Calculated properties

With HISS, we obtain for a vacant N site with O introduced at the defect near the boundary between Si3N4 and (001)-oriented Si (depth in a-Si3N4 = 2.1 Å, relative to interface 1) (remark: one site in one model; not checked against measurements) a binding energy of O relative to a free O atom (positive if bound), charge state 0 before and after binding of 7.84 eV. Calculations on an N vacancy with added O near the Al2SiO5/GaN(0001) interface (interface 1 (Al2SiO5 on Ga-polar GaN(0001)), 1.5 Å into the GaN) with HSE06 (remark: one site in one model; not checked against measurements) yield a binding energy of O relative to a free O atom (positive if bound), charge state 0 before and after binding of 6.99 eV, a binding energy of O relative to a free O atom (positive if bound), charge state -1 before and after binding of 6.29 eV and an O removal energy referenced to the free atom at EF = Ev + Eg of GaN (positive if bound) of 7.04 eV. Calculations on a V_As–O complex near the interface of Al2O3 with As-terminated GaAs(001) (0.7 Å inside the GaAs from interface 1, where its top As-terminated (001) surface meets Al2O3) with r²SCAN (remark: one site in one model; includes a wider rearrangement of the stack; the defect moves or rebonds away from this site; not checked against measurements) yield a binding energy of O relative to a free O atom (positive if bound), charge state -1 before and after binding of 7.83 eV, an E_bind(O) (isolated-atom reference, exothermic positive, EF at midgap of GaAs) of 7.83 eV and an O removal energy referenced to the free atom at EF = Ev + Eg of GaAs (positive if bound) of 7.83 eV.